Calculated properties

Within HSE06 on r2SCAN geometries, an O atom (bonded to 3 Ga; 2.71 Å from the defect) at an O vacancy holding one H (charge +1; as H on metal; the missing O was bonded to 1 In, 2 Ga and 1 Zn; nearest metals Zn at 2.0 Å, Ga at 2.2 Å, In at 2.3 Å, Zn at 3.3 Å and Ga at 3.4 Å) in InGaZnO4 in the amorphous state (remark: such values missed their lab check; a learned potential made the glass; includes a lasting rearrangement of the glass) is found to have an electric quadrupole coupling constant C_Q of the O-17 nucleus of 6.09 MHz.